Q: What does BEEF-vdW give for RbHSe (P2₁/m)?
A: The hole effective mass (harmonic mean over directions) is 1.058 m0, the Hill shear modulus is 4.83 GPa, the VRH Young's modulus is 12.50 GPa, the isotropic Poisson ratio (VRH) is 0.294 and the longitudinal sound speed in the polycrystalline material is 2.400 km s⁻¹.

Task: estimate the rVV10 result for C₅H₄N₂O₃Te₂ (P1̄).
Answer: E_f -0.3 eV atom⁻¹